First-principles data

At the r2SCAN level, BeSe in P4₂/mnm (+1% uniaxial strain along [001]) shows a volume of 18.1 Å3/atom.
According to HSE06, NiSiSr in P4/nmm (-1% biaxial strain in the (001) plane) has a volume of 23.2 Å3/atom.